We ran DFT-r2SCAN on the hexagonal Sr2LaAg6(10-10) surface in P6/mmm (t_film = 14.2 Å) and found that its work function φ is 3.18 eV.
We ran MACE-MPA-0 (machine-learned potential) on the (100) surface of Ru3Ir in Pmmn (6.4 Å film) and found that its surface energy is 2.70 J/m2.
When neutral antisite selenium on the mercury sublattice in orthorhombic mercuric selenide in Pnma (32-atom host supercell, Hg-rich regime) is calculated with DFT (LDA) (remark: doubtful: it includes the strain energy of another functional's geometry), the defect formation enthalpy ΔHf is 1.19 eV.
We ran PET-OMat-S (machine-learned potential) on palladium replacing silicon in tetragonal dizirconium silicide in I4/mcm (1/8 substitution) and found that its ΔE_sub is 1.31 eV.
When the monoclinic LaNb2O6(110) surface in C2/m (t_film = 7.3 Å) is calculated with DFT-PBEsol, the conduction band minimum below the vacuum level is 3.40 eV.
We ran DFT-r2SCAN on the trigonal ScPd2In2(0001) surface in P-3m1 (t_film = 10.9 Å) and found that its electronic density of states near the Fermi level (within about 0.2 eV) is 0.315 states/eV per atom.
We ran DFT-r2SCAN on a neutral Ba vacancy in Ba2Pd6BSb in C2/m (30-atom cell) and found that its electronic density of states near the Fermi level (within about 0.4 eV) is 0.472 states/eV per atom.
We ran GAM on a neutral interstitial boron atom in tetragonal LaRhSn3 in I4mm (25-atom cell, chemical potentials of the pure elements) (remark: doubtful: it includes the strain energy of another functional's geometry) and found that its defect formation enthalpy ΔHf is 2.45 eV.
When Pb substituting for Ga in Na3GaF6 in R-3 (1 in 4) is calculated with DFT-r2SCAN, the ΔE_sub is 4.22 eV.
When a neutral H interstitial in AlGa in R-3m (under -1.5% of biaxial strain in the (0001) plane ({111} on the underlying cubic axes), 32-atom cell, Al-rich) is calculated with PET-MAD-S 1.6 (machine-learned potential), the defect formation enthalpy ΔHf is 0.91 eV.
When the (11-20) surface of Pb4SnSSe4 in R3m (6.4 Å film) is calculated with DFT-PBEsol, the conduction band minimum below the vacuum level is 3.99 eV.
When monoclinic Sc2Al3InTe8 in C2/m is calculated with PET-MAD-S 1.6 (machine-learned potential), the speed of sound (shear waves, polycrystal) is 2.002 km s⁻¹ and the Debye temperature ΘD from the average sound velocity is 213.5 K.
We ran DFT-PBEsol on a thin film exposing the (001) face of CaIn2Ir4Ge4 (~13 Å thick, indexed on the ordered crystal's axes, outermost Ge replaced by Si) and found that its avg. NN distance rNN is 2.484 Å, its thickness between the outermost atoms is 11.98 Å and its shortest interatomic distance between a substituted site and the remainder of the film is 2.368 Å.
We ran DFT (LDA) on a neutral O vacancy in MoOBr4 in I4 (30-atom cell) (remark: doubtful: the run may have ended in a false, metastable or unconverged electronic or spin state) and found that its total magnetic moment per cell is 0.000 μB and its maximum local spin moment is 0.002 μB.
We ran SevenNet-0 (machine-learned potential) on silicon replacing aluminum (site 2 of 3) in tetragonal La2PtCu3Al4 in P-4m2 (1/16 substitution) and found that its ΔE_sub is -0.11 eV.
When the tetragonal BeCdO2(110) surface in I-42d (t_film = 4.9 Å) is calculated with DFT-r2SCAN, the conduction band minimum below the vacuum level is 3.63 eV.